Calculated properties

r2SCAN gives Ti3ZnC2 (P6_3/mmc) a shear modulus G of 102 GPa, an E-modulus of 250 GPa, a Poisson ratio of 0.23, a mass per unit volume of 5.14 g/cm^3, a modulus of hydrostatic compression of 153 GPa and a universal anisotropic index of 0.45.
r2SCAN+rVV10 gives technetium(II) bromide (C2/m) a shear modulus G of 9.3 GPa, an E-modulus of 24.4 GPa, a Poisson ratio of 0.31, a mass per unit volume of 5.30 g/cm^3, a modulus of hydrostatic compression of 16.9 GPa and a universal anisotropic index of 8.7.
r2SCAN predicts that Ca2PdAg (P4/mmm) has a shear modulus G of 22.0 GPa, an E-modulus of 57.4 GPa, a Poisson ratio of 0.30, a mass per unit volume of 5.25 g/cm^3, a modulus of hydrostatic compression of 48.7 GPa and a universal anisotropic index of 0.05.
r2SCAN predicts that Na6Ge2S7 (C2/c) has a shear modulus G of 13.1 GPa, an E-modulus of 33.6 GPa, a Poisson ratio of 0.29, a mass per unit volume of 2.44 g/cm^3, a modulus of hydrostatic compression of 26.1 GPa and a universal anisotropic index of 0.64.
r2SCAN predicts that WCr4 (I4/m) has a shear modulus G of 122 GPa, an E-modulus of 285 GPa, a Poisson ratio of 0.16, a mass per unit volume of 9.75 g/cm^3, a modulus of hydrostatic compression of 141 GPa and a universal anisotropic index of 0.23.
r2SCAN+U+rVV10 predicts that Mn2ZrF8·6H2O (C2/c) has a shear modulus G of 17.0 GPa, an E-modulus of 45.8 GPa, a Poisson ratio of 0.34, a mass per unit volume of 2.93 g/cm^3, a modulus of hydrostatic compression of 48.8 GPa and a universal anisotropic index of 0.36.
r2SCAN gives Nb5Pt3 (Cmmm) a shear modulus G of 67.4 GPa, an E-modulus of 184 GPa, a Poisson ratio of 0.36, a mass per unit volume of 13 g/cm^3, a modulus of hydrostatic compression of 222 GPa and a universal anisotropic index of 3.0.
r2SCAN predicts that Sr2(SO3)(SO4) (Cm) has a shear modulus G of 18.0 GPa, an E-modulus of 46.5 GPa, a Poisson ratio of 0.29, a mass per unit volume of 3.54 g/cm^3, a modulus of hydrostatic compression of 35.9 GPa and a universal anisotropic index of 6.6.
r2SCAN gives Fe3PtAs8 (P2/m) a shear modulus G of 79.3 GPa, an E-modulus of 192 GPa, a Poisson ratio of 0.21, a mass per unit volume of 8.09 g/cm^3, a modulus of hydrostatic compression of 94.4 GPa and a universal anisotropic index of 2.8.
r2SCAN gives La2Pt4InAl3 (P-4m2) a shear modulus G of 15.3 GPa, an E-modulus of 44.2 GPa, a Poisson ratio of 0.44, a mass per unit volume of 10.3 g/cm^3, a modulus of hydrostatic compression of 119 GPa and a universal anisotropic index of 8.4.
r2SCAN gives BaScPd2Ga2 (P-3m1) a shear modulus G of 14.7 GPa, an E-modulus of 41.1 GPa, a Poisson ratio of 0.40, a mass per unit volume of 6.67 g/cm^3, a modulus of hydrostatic compression of 66.1 GPa and a universal anisotropic index of 4.1.
r2SCAN predicts that Ba2SrTaO6 (P2_1/c) has a shear modulus G of 39.9 GPa, an E-modulus of 106 GPa, a Poisson ratio of 0.33, a mass per unit volume of 6.46 g/cm^3, a modulus of hydrostatic compression of 102 GPa and a universal anisotropic index of 0.84.
r2SCAN+rVV10 gives CrTi2Te6 (C2/m) a shear modulus G of 18.3 GPa, an E-modulus of 46.4 GPa, a Poisson ratio of 0.27, a mass per unit volume of 6.24 g/cm^3, a modulus of hydrostatic compression of 30.6 GPa and a universal anisotropic index of 1.5.
r2SCAN gives Mg3WN4 (Pmn2_1) a shear modulus G of 61.9 GPa, an E-modulus of 160 GPa, a Poisson ratio of 0.29, a mass per unit volume of 5.05 g/cm^3, a modulus of hydrostatic compression of 127 GPa and a universal anisotropic index of 0.18.
r2SCAN gives IrTeSe2 (P1) a shear modulus G of 27.2 GPa, an E-modulus of 69.8 GPa, a Poisson ratio of 0.28, a mass per unit volume of 8.08 g/cm^3, a modulus of hydrostatic compression of 50.0 GPa and a universal anisotropic index of 1.7.
r2SCAN gives Ca3Ni7C2 (R-3m) a shear modulus G of 52.4 GPa, an E-modulus of 137 GPa, a Poisson ratio of 0.30, a mass per unit volume of 5.89 g/cm^3, a modulus of hydrostatic compression of 117 GPa and a universal anisotropic index of 0.43.
r2SCAN gives NdRuSn3 (Pm-3n) a shear modulus G of 39.6 GPa, an E-modulus of 105 GPa, a Poisson ratio of 0.32, a mass per unit volume of 8.61 g/cm^3, a modulus of hydrostatic compression of 97.5 GPa and a universal anisotropic index of 0.00.
r2SCAN gives ZnAl5S8 (F-43m) a shear modulus G of 32.6 GPa, an E-modulus of 87.7 GPa, a Poisson ratio of 0.34, a mass per unit volume of 3.01 g/cm^3, a modulus of hydrostatic compression of 93.4 GPa and a universal anisotropic index of 0.55.
r2SCAN predicts that PrSF (P4/nmm) has a shear modulus G of 52.6 GPa, an E-modulus of 135 GPa, a Poisson ratio of 0.28, a mass per unit volume of 5.75 g/cm^3, a modulus of hydrostatic compression of 105 GPa and a universal anisotropic index of 0.14. Measurements on it find a density of 5.97 g/cm³ (tetragonal PbFCl type, X-ray density).
r2SCAN predicts that Ce4ThO10 (I4/m) has a shear modulus G of 79.7 GPa, an E-modulus of 210 GPa, a Poisson ratio of 0.32, a mass per unit volume of 7.72 g/cm^3, a modulus of hydrostatic compression of 192 GPa and a universal anisotropic index of 0.81.
r2SCAN gives La2CoIr3P4 (P-4m2) a shear modulus G of 78.6 GPa, an E-modulus of 204 GPa, a Poisson ratio of 0.30, a mass per unit volume of 10.2 g/cm^3, a modulus of hydrostatic compression of 166 GPa and a universal anisotropic index of 0.10.
r2SCAN predicts that NbCoGe (Pnma) has a shear modulus G of 107 GPa, an E-modulus of 270 GPa, a Poisson ratio of 0.26, a mass per unit volume of 8.89 g/cm^3, a modulus of hydrostatic compression of 189 GPa and a universal anisotropic index of 0.22.
r2SCAN gives cadmium(II) oxide (P6_3mc) a shear modulus G of 16.3 GPa, an E-modulus of 46.5 GPa, a Poisson ratio of 0.43, a mass per unit volume of 6.54 g/cm^3, a modulus of hydrostatic compression of 107 GPa and a universal anisotropic index of 0.14. When CdO (cubic, Fm-3m) is measured, the density is 8150 kg/m³ (298 K). When CdO (monteponite, Fm-3m) is measured, the bulk modulus is 148 GPa (isothermal).
r2SCAN+U gives VSbO2 (C2/m) a shear modulus G of 54.6 GPa, an E-modulus of 145 GPa, a Poisson ratio of 0.33, a mass per unit volume of 6.14 g/cm^3, a modulus of hydrostatic compression of 140 GPa and a universal anisotropic index of 2.0.